Relaxed structures from a DFT study of interstitial C at the Si core of the Frank partial of vacancy type in SiC (P63mc)

They can include metastable forms and reference structures, such as a clean host or a free molecule. Learned potentials proposed many of the starting structures, and made any amorphous part.

The defect in the dipole's cell (C361Si360, charge +2), relaxed in r2SCAN:
721
Lattice="15.9459 -19.0004 0.0069 16.0182 19.0004 0.1043 0 0 12.3107" pbc="T T T"
C 15.934 -9.071 0.032
Si 19.471 -8.437 0.047
C 14.196 -6.482 0.05
C 19.48 -6.551 0.067
Si 15.983 -5.929 0.066
Si 21.233 -5.873 0.071
C 16.03 -4.058 0.099
C 21.247 -4.012 0.088
C 10.709 -3.701 0.069
Si 17.793 -3.439 0.101
Si 12.551 -3.336 0.101
Si 22.982 -3.346 0.079
C 17.868 -1.566 0.136
C 23.093 -1.491 0.088
Si 16.131 -0.936 0.15
Si 21.336 -0.929 0.145
C 8.988 2.871 0.117
C 19.504 3.418 0.136
Si 26.529 3.532 0.123
Si 10.738 3.754 0.15
Si 21.262 3.978 0.123
Si 16.034 4.056 0.143
C 26.593 5.379 0.108
C 10.687 5.606 0.113
Si 7.114 5.75 0.065
C 21.28 5.844 0.096
C 16.01 5.928 0.116
Si 12.458 6.375 0.115
Si 17.77 6.569 0.108
C 7.125 7.654 0.064
C 12.466 8.251 0.095
C 17.769 8.46 0.088
Si 10.659 8.679 0.086
Si 15.993 9.07 0.089
C 10.662 10.561 0.066
C 12.689 -1.509 0.181
Si 10.986 -0.869 0.242
C 16.128 0.928 0.179
C 21.368 0.914 0.225
Si 14.394 1.552 0.198
Si 19.581 1.551 0.182
C 14.294 3.409 0.155
C 11.045 0.918 0.288
Si 9.237 1.048 0.395
Si 6.334 0.249 1.224
C 7.998 -3.319 1.403
Si 4.46 -2.309 1.424
C 4.493 -0.356 1.357
Si 0.809 0.32 1.447
C 25.339 0.425 1.358
C 16.779 -16.756 1.479
C 18.613 -14.2 1.523
C 13.232 -14.026 1.509
Si 15.03 -13.481 1.522
Si 20.401 -13.515 1.548
C 15.041 -11.565 1.547
C 9.722 -11.055 1.536
Si 13.289 -10.805 1.544
C 7.942 -8.372 1.505
Si 11.515 -8.135 1.544
C 6.165 -5.67 1.478
Si 7.97 -5.226 1.462
C 2.634 -2.904 1.454
Si 24.228 -1.109 1.532
Si 27.241 0.507 1.521
C 6.346 2.288 1.477
Si 2.66 2.882 1.475
C 20.399 -11.588 1.573
Si 18.605 -10.996 1.563
C 18.597 -9.098 1.58
C 13.267 -8.917 1.56
C 23.925 -8.748 1.6
Si 16.829 -8.456 1.577
Si 22.117 -8.308 1.595
C 16.844 -6.567 1.601
C 22.119 -6.441 1.607
C 11.521 -6.255 1.559
Si 18.61 -5.939 1.609
Si 13.342 -5.828 1.592
Si 23.87 -5.724 1.606
C 18.645 -4.066 1.634
C 13.398 -3.978 1.635
C 23.854 -3.908 1.605
Si 15.183 -3.418 1.643
Si 20.393 -3.408 1.634
Si 9.814 -3.016 1.612
Si 25.498 -2.982 1.598
C 29.148 -2.998 1.611
C 30.93 -0.323 1.577
C 27.37 2.55 1.574
Si 29.188 3.037 1.594
Si 8.034 3.316 1.629
Si 23.873 3.829 1.602
C 8.025 5.219 1.617
C 23.927 5.673 1.608
C 18.642 5.928 1.647
Si 9.776 6.1 1.644
Si 25.738 6.066 1.64
Si 20.415 6.506 1.634
C 9.795 7.98 1.627
Si 7.981 8.374 1.605
C 15.123 8.418 1.631
C 20.418 8.39 1.619
Si 23.986 8.744 1.617
Si 13.329 8.935 1.63
Si 18.655 9.073 1.622
C 13.32 10.834 1.611
C 18.644 10.973 1.607
Si 11.511 11.291 1.603
Si 22.2 11.42 1.604
Si 16.861 11.623 1.607
C 11.499 13.211 1.591
C 16.847 13.547 1.591
Si 13.236 14.046 1.603
Si 18.643 14.167 1.582
Si 14.997 16.728 1.579
C 15.274 -1.554 1.686
C 20.477 -1.544 1.674
Si 13.552 -0.914 1.716
Si 18.725 -0.939 1.679
C 13.568 0.926 1.745
C 18.723 0.927 1.712
Si 16.974 1.562 1.707
C 11.678 3.322 1.7
C 16.9 3.437 1.681
C 22.097 3.361 1.678
Si 13.413 3.991 1.688
Si 18.647 4.053 1.673
C 13.37 5.839 1.657
Si 15.125 6.534 1.651
C 9.934 -1.179 1.812
Si 11.835 1.511 1.801
Si 22.205 1.516 1.844
C 8.764 -0.101 2.062
C 7.303 -0.569 2.579
Si 24.497 1.276 2.828
Si 7.18 -2.521 2.897
Si 3.565 0.309 2.93
C 14.042 -16.691 3.021
Si 15.872 -16.095 3.026
Si 8.848 -7.84 3.043
C 8.835 -5.943 3.019
Si 5.314 -4.95 3.01
C 5.348 -3.001 2.971
C 1.728 -0.328 2.973
C 3.583 2.238 3.005
Si 5.397 2.915 3.027
C 15.91 -14.172 3.055
Si 17.709 -13.553 3.067
Si 12.378 -13.284 3.056
C 17.715 -11.637 3.095
C 12.381 -11.372 3.075
Si 15.941 -10.966 3.091
Si 21.262 -10.885 3.121
Si 10.636 -10.546 3.073
C 15.935 -9.071 3.11
C 21.251 -8.999 3.128
C 10.603 -8.66 3.078
Si 14.179 -8.359 3.105
Si 19.472 -8.436 3.125
Si 24.8 -8.048 3.143
C 14.197 -6.482 3.128
C 19.482 -6.548 3.145
C 24.805 -6.178 3.142
Si 15.983 -5.929 3.143
Si 21.236 -5.868 3.148
Si 10.663 -5.568 3.098
Si 26.524 -5.276 3.139
C 10.709 -3.701 3.147
Si 22.995 -3.321 3.135
C 26.498 -3.34 3.133
Si 28.172 -2.359 3.12
C 23.163 -1.42 3.109
C 28.09 -0.271 3.078
Si 29.977 0.354 3.104
C 24.704 3.097 3.105
Si 26.544 3.339 3.138
C 5.379 4.872 3.079
Si 7.114 5.75 3.143
Si 23.065 6.345 3.149
C 7.125 7.653 3.141
C 10.665 10.558 3.144
C 21.303 10.851 3.144
C 15.978 10.971 3.149
Si 14.18 11.534 3.15
Si 19.539 11.584 3.143
C 14.159 13.469 3.139
C 19.532 13.505 3.124
Si 15.937 14.172 3.13
C 15.918 16.105 3.116
Si 17.737 16.744 3.098
C 16.03 -4.058 3.176
C 21.255 -4 3.163
Si 17.793 -3.439 3.178
Si 12.551 -3.335 3.178
C 17.867 -1.565 3.211
Si 16.13 -0.935 3.225
Si 21.36 -0.915 3.21
C 16.13 0.93 3.246
C 8.988 2.871 3.194
C 14.294 3.409 3.23
C 19.492 3.421 3.217
Si 10.737 3.754 3.227
Si 21.245 3.994 3.208
Si 16.033 4.056 3.216
C 26.597 5.264 3.152
C 10.687 5.606 3.191
C 16.009 5.927 3.192
C 21.271 5.855 3.178
Si 12.459 6.374 3.192
Si 17.769 6.569 3.183
C 12.467 8.248 3.172
C 23.071 8.217 3.153
C 17.768 8.46 3.164
Si 10.66 8.678 3.164
Si 21.316 8.961 3.155
Si 15.993 9.07 3.166
C 12.688 -1.509 3.257
Si 10.985 -0.869 3.319
C 21.288 0.917 3.335
Si 14.395 1.552 3.27
Si 19.547 1.552 3.27
C 11.044 0.918 3.365
Si 9.237 1.048 3.472
Si 6.334 0.249 4.302
C 4.495 -0.356 4.434
Si 7.971 -5.227 4.54
C 7.999 -3.319 4.48
C 2.636 -2.905 4.53
Si 4.46 -2.31 4.501
Si 0.791 0.323 4.52
C 25.258 0.462 4.453
C 16.779 -16.754 4.559
C 18.613 -14.2 4.602
C 13.228 -14.034 4.589
Si 15.027 -13.484 4.598
Si 20.401 -13.516 4.626
C 15.039 -11.568 4.624
C 9.727 -11.087 4.604
Si 18.605 -10.996 4.641
Si 13.284 -10.815 4.619
C 13.266 -8.924 4.636
C 7.945 -8.376 4.581
Si 11.517 -8.135 4.621
C 11.522 -6.254 4.637
C 6.166 -5.672 4.556
Si 24.226 -1.107 4.624
C 30.896 -0.311 4.642
Si 27.185 0.534 4.59
C 6.346 2.288 4.555
Si 2.659 2.881 4.554
Si 14.979 16.745 4.648
C 20.399 -11.59 4.652
C 18.597 -9.097 4.658
C 23.924 -8.752 4.678
Si 16.829 -8.456 4.655
Si 22.118 -8.309 4.672
C 16.844 -6.567 4.679
C 22.119 -6.441 4.684
Si 18.61 -5.938 4.687
Si 13.342 -5.827 4.669
Si 23.867 -5.717 4.678
C 18.645 -4.065 4.71
C 13.397 -3.978 4.712
C 23.846 -3.895 4.675
Si 15.183 -3.417 4.719
Si 20.395 -3.407 4.708
Si 9.815 -3.016 4.69
Si 25.497 -2.979 4.674
C 29.118 -2.945 4.662
C 20.487 -1.546 4.738
Si 18.726 -0.939 4.75
C 27.363 2.525 4.666
Si 29.184 3.031 4.67
Si 8.034 3.316 4.707
Si 23.872 3.802 4.66
Si 18.633 4.058 4.748
C 8.026 5.218 4.695
C 23.928 5.652 4.674
C 13.371 5.839 4.735
C 18.635 5.932 4.724
Si 25.748 6.014 4.693
Si 9.777 6.099 4.722
Si 15.126 6.533 4.728
Si 20.406 6.517 4.71
C 9.796 7.979 4.705
Si 7.981 8.372 4.683
C 15.123 8.417 4.709
C 20.413 8.397 4.696
Si 23.99 8.736 4.69
Si 13.329 8.933 4.707
Si 18.652 9.076 4.7
C 13.32 10.829 4.688
C 18.643 10.974 4.685
Si 11.513 11.29 4.682
Si 22.201 11.417 4.681
Si 16.861 11.624 4.684
C 11.5 13.208 4.671
C 16.85 13.546 4.667
Si 13.224 14.069 4.668
Si 18.644 14.167 4.659
C 15.272 -1.553 4.761
Si 13.55 -0.913 4.792
C 13.568 0.927 4.819
C 18.688 0.926 4.791
Si 16.954 1.563 4.785
C 11.678 3.322 4.777
C 16.89 3.438 4.758
C 22.086 3.364 4.752
Si 13.413 3.991 4.765
C 9.935 -1.178 4.89
Si 11.834 1.512 4.877
Si 22.154 1.52 4.924
C 8.765 -0.1 5.139
C 7.304 -0.569 5.657
Si 24.456 1.273 5.945
C 5.348 -3.002 6.048
Si 7.18 -2.521 5.975
C 1.724 -0.328 6.043
Si 3.563 0.309 6.004
C 14.033 -16.694 6.103
Si 15.867 -16.097 6.103
C 15.907 -14.174 6.133
Si 17.707 -13.554 6.144
Si 12.374 -13.292 6.132
Si 10.635 -10.553 6.141
Si 8.848 -7.842 6.12
C 8.835 -5.944 6.097
Si 5.314 -4.951 6.088
C 3.582 2.238 6.083
Si 5.397 2.915 6.105
C 17.714 -11.638 6.173
C 12.379 -11.378 6.154
Si 15.939 -10.968 6.168
Si 21.262 -10.885 6.199
C 15.934 -9.073 6.187
C 21.251 -8.999 6.206
C 10.602 -8.664 6.151
Si 14.179 -8.361 6.18
Si 19.472 -8.437 6.203
Si 24.799 -8.048 6.217
C 14.196 -6.484 6.205
C 19.48 -6.549 6.223
C 24.803 -6.179 6.214
Si 15.982 -5.929 6.22
Si 21.235 -5.871 6.224
Si 10.663 -5.568 6.175
Si 26.522 -5.277 6.216
C 21.251 -4.004 6.24
C 10.709 -3.701 6.225
Si 22.988 -3.323 6.211
C 26.492 -3.344 6.212
Si 28.159 -2.354 6.193
C 23.146 -1.421 6.189
C 28.041 -0.27 6.165
Si 29.954 0.355 6.175
C 24.686 3.093 6.187
Si 26.53 3.327 6.21
C 5.379 4.871 6.158
C 26.593 5.253 6.23
Si 7.114 5.749 6.221
C 21.265 5.867 6.248
Si 23.062 6.347 6.215
C 7.125 7.653 6.22
C 23.071 8.218 6.224
C 17.768 8.461 6.243
Si 10.66 8.677 6.241
Si 21.316 8.961 6.232
Si 15.992 9.071 6.244
C 10.664 10.558 6.222
C 21.303 10.851 6.222
C 15.978 10.972 6.226
Si 14.179 11.535 6.22
Si 19.539 11.584 6.22
C 14.158 13.471 6.201
C 19.532 13.505 6.201
Si 15.936 14.173 6.2
C 15.914 16.106 6.182
Si 17.735 16.744 6.17
C 16.028 -4.059 6.253
Si 17.791 -3.44 6.253
Si 12.551 -3.335 6.256
C 17.86 -1.567 6.281
C 12.689 -1.508 6.335
Si 16.125 -0.934 6.299
Si 21.344 -0.918 6.282
C 16.116 0.93 6.325
Si 14.387 1.552 6.348
Si 19.51 1.555 6.339
C 8.989 2.871 6.272
C 14.29 3.41 6.309
C 19.477 3.425 6.289
Si 10.738 3.754 6.305
Si 21.226 4.012 6.274
Si 16.029 4.057 6.295
C 10.688 5.606 6.269
C 16.008 5.928 6.271
Si 12.459 6.373 6.27
Si 17.768 6.571 6.262
C 12.468 8.248 6.25
Si 10.986 -0.869 6.397
C 11.046 0.918 6.443
C 21.239 0.914 6.399
Si 9.238 1.048 6.55
Si 6.334 0.249 7.378
C 4.493 -0.356 7.51
C 16.775 -16.757 7.637
C 6.166 -5.672 7.634
Si 7.971 -5.227 7.617
C 7.999 -3.32 7.558
C 2.634 -2.905 7.605
Si 4.46 -2.31 7.577
Si 0.8 0.321 7.589
C 25.22 0.452 7.615
C 6.346 2.287 7.633
Si 2.659 2.881 7.631
C 18.612 -14.201 7.679
C 13.222 -14.038 7.67
Si 15.023 -13.487 7.675
Si 20.401 -13.516 7.704
C 15.037 -11.57 7.702
C 20.399 -11.589 7.73
C 9.723 -11.072 7.675
Si 18.604 -10.997 7.718
Si 13.284 -10.813 7.695
C 18.597 -9.099 7.736
C 13.265 -8.923 7.711
Si 16.828 -8.457 7.732
C 7.943 -8.376 7.658
Si 22.117 -8.309 7.749
Si 11.515 -8.137 7.696
C 11.521 -6.256 7.713
Si 13.341 -5.828 7.745
Si 23.867 -5.723 7.749
C 23.846 -3.908 7.746
Si 25.489 -2.981 7.748
C 29.137 -2.987 7.712
Si 24.195 -1.122 7.717
C 30.906 -0.321 7.703
Si 27.151 0.524 7.696
Si 29.173 3.024 7.75
Si 23.846 3.836 7.72
C 23.919 5.675 7.742
C 16.847 13.546 7.742
Si 13.232 14.05 7.732
Si 18.643 14.167 7.735
Si 14.988 16.729 7.715
C 23.925 -8.748 7.757
C 16.842 -6.568 7.756
C 22.118 -6.442 7.761
Si 18.607 -5.941 7.764
C 18.639 -4.069 7.788
C 13.398 -3.978 7.79
Si 15.183 -3.417 7.798
Si 20.386 -3.415 7.782
Si 9.815 -3.016 7.767
C 15.275 -1.552 7.841
C 20.456 -1.555 7.799
Si 18.706 -0.938 7.821
C 27.349 2.518 7.766
Si 8.034 3.316 7.785
C 16.888 3.439 7.838
C 22.059 3.395 7.808
Si 13.412 3.991 7.845
Si 18.633 4.06 7.828
C 8.026 5.218 7.772
C 13.371 5.839 7.814
C 18.637 5.933 7.804
Si 25.737 6.041 7.755
Si 9.776 6.099 7.8
Si 15.126 6.534 7.808
Si 20.409 6.514 7.792
C 9.795 7.98 7.783
Si 7.981 8.374 7.761
C 15.123 8.418 7.787
C 20.416 8.395 7.776
Si 23.987 8.738 7.765
Si 13.329 8.934 7.784
Si 18.654 9.075 7.778
C 13.32 10.833 7.764
C 18.643 10.974 7.762
Si 11.511 11.291 7.76
Si 22.2 11.418 7.759
Si 16.861 11.623 7.76
C 11.498 13.211 7.751
Si 13.552 -0.913 7.872
C 13.569 0.928 7.902
C 18.665 0.927 7.865
Si 22.087 1.549 7.942
Si 16.94 1.564 7.863
C 11.678 3.322 7.856
C 9.935 -1.178 7.968
Si 11.835 1.512 7.957
C 8.765 -0.1 8.217
C 7.303 -0.569 8.734
Si 24.263 1.366 8.948
C 5.347 -3.002 9.126
Si 7.18 -2.521 9.052
C 1.727 -0.33 9.118
Si 3.566 0.308 9.081
Si 15.867 -16.101 9.183
C 15.902 -14.178 9.211
Si 17.706 -13.556 9.222
Si 12.373 -13.274 9.206
C 17.712 -11.639 9.25
C 12.382 -11.366 9.233
Si 15.939 -10.967 9.244
Si 10.633 -10.549 9.218
C 10.601 -8.662 9.228
Si 8.846 -7.841 9.197
C 8.834 -5.943 9.174
Si 5.313 -4.95 9.165
Si 28.208 -2.445 9.24
C 23.072 -1.486 9.225
C 28.134 -0.431 9.171
Si 30.025 0.332 9.247
C 3.583 2.237 9.16
Si 5.398 2.915 9.182
C 24.67 3.141 9.235
Si 26.487 3.426 9.241
C 5.379 4.871 9.235
Si 17.737 16.742 9.246
Si 21.262 -10.883 9.278
C 15.934 -9.073 9.264
C 21.252 -8.995 9.286
Si 14.179 -8.359 9.256
Si 19.471 -8.438 9.281
Si 24.798 -8.042 9.298
C 19.478 -6.552 9.301
C 14.196 -6.482 9.281
C 24.802 -6.167 9.295
Si 15.982 -5.929 9.298
Si 21.231 -5.874 9.302
Si 10.663 -5.568 9.252
Si 26.518 -5.273 9.297
C 16.029 -4.058 9.331
C 21.242 -4.014 9.317
C 10.71 -3.701 9.302
Si 17.792 -3.439 9.334
Si 12.551 -3.335 9.334
Si 22.973 -3.344 9.272
C 26.494 -3.326 9.29
Si 21.299 -0.927 9.332
C 30.035 2.287 9.288
C 8.989 2.871 9.35
C 26.582 5.311 9.291
C 10.687 5.606 9.347
Si 7.114 5.75 9.298
C 21.271 5.857 9.336
Si 23.065 6.345 9.299
Si 12.459 6.375 9.348
Si 17.77 6.57 9.342
C 7.125 7.654 9.297
C 23.073 8.217 9.305
C 12.467 8.25 9.328
C 17.769 8.46 9.322
Si 10.659 8.679 9.319
Si 21.317 8.961 9.312
Si 15.993 9.071 9.322
C 10.662 10.56 9.3
C 21.303 10.851 9.3
C 15.979 10.972 9.303
Si 14.18 11.534 9.298
Si 19.538 11.584 9.298
C 14.158 13.47 9.28
C 19.531 13.505 9.278
Si 15.937 14.169 9.278
C 15.916 16.102 9.258
C 17.866 -1.565 9.366
C 12.69 -1.508 9.414
Si 16.129 -0.934 9.382
C 16.124 0.931 9.413
C 21.205 0.909 9.435
Si 14.391 1.552 9.432
Si 19.496 1.554 9.406
C 14.292 3.409 9.389
C 19.483 3.425 9.37
Si 10.738 3.754 9.383
Si 21.239 3.999 9.358
Si 16.032 4.057 9.376
C 16.01 5.928 9.35
Si 10.986 -0.869 9.475
C 11.046 0.918 9.522
Si 9.238 1.048 9.628
Si 6.334 0.249 10.456
C 7.998 -3.319 10.635
C 4.493 -0.356 10.588
C 16.78 -16.759 10.712
C 13.22 -14.021 10.746
C 7.943 -8.373 10.737
C 6.165 -5.671 10.711
Si 7.97 -5.227 10.695
C 2.633 -2.905 10.684
Si 4.459 -2.31 10.655
Si 0.813 0.318 10.671
C 23.893 0.781 10.718
C 6.347 2.287 10.71
Si 2.661 2.881 10.708
C 18.612 -14.201 10.756
Si 15.025 -13.48 10.753
Si 20.401 -13.516 10.781
C 15.039 -11.565 10.779
C 20.398 -11.589 10.807
C 9.723 -11.064 10.757
Si 18.604 -10.997 10.795
Si 13.288 -10.803 10.772
C 18.596 -9.099 10.813
C 13.267 -8.916 10.788
C 23.925 -8.748 10.834
Si 16.828 -8.456 10.81
Si 22.123 -8.299 10.827
Si 11.515 -8.135 10.774
C 16.843 -6.567 10.834
C 22.129 -6.423 10.839
C 11.521 -6.255 10.791
Si 18.608 -5.94 10.842
Si 13.341 -5.828 10.823
Si 23.883 -5.685 10.832
C 23.87 -3.835 10.829
Si 9.815 -3.016 10.845
C 29.139 -2.988 10.811
Si 25.521 -2.876 10.828
Si 23.923 -1.034 10.803
C 30.926 -0.329 10.79
Si 27.499 0.001 10.798
Si 29.172 3.05 10.828
Si 23.873 3.819 10.82
C 8.026 5.219 10.85
C 23.924 5.664 10.834
Si 25.737 6.054 10.848
Si 7.98 8.375 10.838
Si 23.986 8.742 10.846
C 13.321 10.833 10.843
C 18.643 10.973 10.84
Si 11.512 11.29 10.836
Si 22.2 11.419 10.837
Si 16.861 11.623 10.839
C 11.5 13.207 10.825
C 16.847 13.546 10.821
Si 13.235 14.044 10.82
Si 18.642 14.167 10.814
Si 14.997 16.721 10.8
C 18.643 -4.066 10.867
C 13.398 -3.978 10.868
Si 15.183 -3.417 10.876
Si 20.392 -3.412 10.866
C 15.275 -1.553 10.92
C 20.478 -1.546 10.898
Si 18.721 -0.939 10.91
Si 22.134 1.468 10.938
C 27.27 2.786 10.862
Si 8.034 3.316 10.862
C 11.679 3.322 10.934
C 22.105 3.327 10.887
C 16.896 3.437 10.918
Si 13.413 3.992 10.923
Si 18.641 4.055 10.909
C 13.371 5.84 10.891
C 18.64 5.93 10.884
Si 9.776 6.1 10.877
Si 15.126 6.534 10.886
Si 20.413 6.511 10.873
C 9.795 7.981 10.86
C 15.123 8.418 10.865
C 20.417 8.393 10.855
Si 13.329 8.935 10.863
Si 18.655 9.074 10.857
C 9.934 -1.179 11.046
Si 13.552 -0.914 10.951
C 13.569 0.927 10.981
C 18.7 0.927 10.961
Si 11.835 1.512 11.036
Si 16.961 1.562 10.952
C 26.593 1.483 11.085
C 8.764 -0.101 11.295
C 7.303 -0.569 11.812
Si 7.18 -2.521 12.13
Si 25.002 1.389 12.067
Si 5.313 -4.95 12.243
C 5.347 -3.001 12.204
C 1.729 -0.329 12.202
Si 3.567 0.308 12.161
C 3.584 2.238 12.238
Si 15.87 -16.101 12.255
C 15.904 -14.176 12.286
Si 17.707 -13.556 12.299
Si 12.389 -13.251 12.296
C 17.713 -11.639 12.328
C 12.391 -11.35 12.309
Si 15.941 -10.965 12.323
Si 10.634 -10.546 12.303
C 10.601 -8.66 12.308
Si 14.179 -8.358 12.336
Si 8.846 -7.84 12.276
C 8.834 -5.942 12.252
Si 10.663 -5.568 12.33
Si 30.045 0.32 12.348
Si 5.398 2.915 12.26
C 5.38 4.871 12.312
C 15.917 16.102 12.344
Si 17.738 16.742 12.328
Si 21.262 -10.883 12.353
C 21.253 -8.994 12.359
Si 24.798 -8.041 12.371
C 24.803 -6.166 12.369
Si 26.521 -5.272 12.366
C 26.502 -3.326 12.362
Si 28.228 -2.453 12.39
C 28.208 -0.467 12.4
C 30.039 2.285 12.355
C 24.703 3.166 12.373
Si 23.069 6.346 12.383
C 23.074 8.218 12.385
Si 21.318 8.961 12.39
C 21.303 10.851 12.378
C 15.979 10.972 12.382
Si 14.181 11.534 12.38
Si 19.538 11.584 12.376
C 14.158 13.47 12.367
C 19.53 13.506 12.357
Si 15.938 14.169 12.36
